DFT results

formula	system	method	remark	result
amorphous mixed oxide of indium, gallium and zinc in the atomic proportions 3:2:1	In atom (bonded to 6 O at 2.06 to 2.28 Å), melt-quench model no. 1, without defects	HSE06 on r²SCAN geometries	such values missed their lab check, which had only other elements; a learned potential made the glass	¹¹⁵In quadrupolar coupling constant C_Q 206 MHz
a-HfO2 slab with 6.7 surface OH per nm²	reaction [C2H3O2]* + Hf(MeCp)2Me2 → Me* + [C2H3O2]Hf(MeCp)2Me* (Hf(MeCp)2Me2 = dimethylbis(methylcyclopentadienyl)hafnium) at a full inhibitor layer of acetic acid (bound by AcOH + OH* → C2H3O2* + H2O; 6.7 per nm²), slab cell with a surface area of 1.19 nm²	r²SCAN+rVV10	not checked against measurements; one patch of a glass that a learned potential made; other bonds change too	reaction energy from the separated reactants to the adsorbed products 0.89 eV